Computed values

rev-vdW-DF2 gives Cp adsorbed on Si-terminated MnP-type RhSi(011) (axes b < a < c) a closest C(ads)–Si(surf) contact of 2.00 angstrom and a maximum C–C bond distance in the adsorbate of 1.49 angstrom.